| Compound | Case | Functional | Remark | Mean F-Rh ICOHP (added F bonded to 2 Rh) [eV] | Mean F-Rh bond order ICOBI (added F bonded to 2 Rh) |
|---|---|---|---|---|---|
| initially bare Rh(100), after adsorbing 0.9 F per nm² | 1.15 nm² cell | r²SCAN+rVV10 | from a provisional projection; its electronic state is in doubt | -2.03 | 0.24 |